Formula  Space group  System  Theory  Remark  Surface formation energy [J/m^2]  measured
Y<sub>3</sub>Sb<sub>2</sub>Se  No. 164  (11-20) surface, slab thickness = 8.5 Å  N12  doubtful: it includes the strain energy of another functional's geometry  0.96  -
MgTi  No. 129  (101) surface, slab thickness = 16.4 Å  PET-OMat-S (machine-learned potential)  -  1.24  -
Ag3Al4  R-3m  (11-20) surface, 7.4 Å film  DFT (PBEsol)  -  1.12  -
Ca2LaCu  P4mm  (110) surface, 10.2 Å film  r2SCAN+SOC  doubtful: it includes the strain energy of another functional's geometry  0.61  -
TaV<sub>2</sub>Si<sub>6</sub>  No. 21  (001) surface, slab thickness = 12.8 Å  DFT-LDA  doubtful: it includes the strain energy of another functional's geometry  2.61  -
L12 PtNi<sub>3</sub>  No. 221  (311) surface, slab thickness = 5.4 Å  MEAM (force field)  -  2.04  -
CaMn<sub>4</sub>Ge<sub>6</sub>  No. 121  (001) surface, slab thickness = 4.4 Å  HSE06 hybrid DFT  doubtful: it includes the strain energy of another functional's geometry  0.70  -
Sc<sub>3</sub>FeGa<sub>3</sub>Sn<sub>2</sub>  No. 189  (10-10) surface, slab thickness = 12.0 Å  DFT-LDA  doubtful: it includes the strain energy of another functional's geometry  1.20  -
PuRu<sub>2</sub>Si<sub>2</sub>  No. 139  (100) surface, slab thickness = 8.2 Å  PET-OMat-S (machine-learned potential)  -  2.25  -
Sc<sub>3</sub>Zn<sub>7</sub>Ga<sub>2</sub>  No. 12  (100) surface, slab thickness = 8.5 Å  HSEsol  doubtful: it includes the strain energy of another functional's geometry  1.21  -
Hf<sub>4</sub>Sb<sub>2</sub>AsP  No. 164  (11-20) surface, slab thickness = 5.7 Å  r2SCAN meta-GGA  -  1.51  -
CsMnInCl6  P312  (11-20) surface, 13.1 Å film  HSE06 hybrid DFT  -  0.13  -
MoAl<sub>2</sub>  No. 63  (001) surface, slab thickness = 5.5 Å  r2SCAN+D3(BJ)  -  2.73  -
Ni6In2SnSb  P-6m2  (11-20) surface, 6.2 Å film  DFT (PBEsol)  -  1.30  -
Sc<sub>8</sub>AgGa<sub>2</sub>  No. 12  (110) surface, slab thickness = 4.4 Å  PET-OMAD-S (machine-learned potential)  -  1.14  -
MgTl2SiTe4  I-42m  (100) surface, 16.7 Å film  DFT-LDA  doubtful: it includes the strain energy of another functional's geometry  0.26  -
elemental iron  No. 191  (11-20) surface, slab thickness = 7.6 Å  MEAM (force field)  -  2.14  Fe (δ, Im-3m): mean surface energy = 2.08 J/m² (at the melting point)
Cs<sub>3</sub>AgF<sub>4</sub>  No. 71  (100) surface, slab thickness = 8.1 Å  HISS  doubtful: it includes the strain energy of another functional's geometry  0.20  -
potassium monouranate  No. 139  (001) surface, slab thickness = 13.2 Å  HSEsol  doubtful: it includes the strain energy of another functional's geometry  0.20  -
pyrite-type PbO2  Pa-3  (110) surface, 3.8 Å film  DFT (PBEsol)  -  0.71  -
Pt<sub>2</sub>Ni<sub>3</sub>Sn<sub>4</sub>  No. 156  (11-20) surface, slab thickness = 4.2 Å  DFT (PBEsol)  -  1.21  -
LaRhSn<sub>3</sub>  No. 107  (100) surface, slab thickness = 7.1 Å  HSE06 hybrid DFT  doubtful: it includes the strain energy of another functional's geometry  0.86  -
CaY<sub>3</sub>Bi<sub>4</sub>  No. 13  (010) surface, slab thickness = 8.8 Å  r2SCAN+SOC  doubtful: it includes the strain energy of another functional's geometry  0.77  -
RhAs2  P21/c  (001) surface, 5.6 Å film  vdW-DF-cx  doubtful: it includes the strain energy of another functional's geometry  1.33  -